* InGaZnO4 with an amorphous structure, Zn atom (bonded to 4 O; 3.28 Å from the defect) at interstitial H (charge +1; as a hydroxyl; nearest metals Ga at 2.5 Å, In at 2.6 Å, In at 2.7 Å, In at 2.9 Å and Ga at 2.9 Å): HSE06 on r2SCAN geometries (remark: such values missed their lab check; a learned potential made the glass; includes a lasting rearrangement of the glass) C_Q (e²qQ/h) of ⁶⁷Zn -30.5 MHz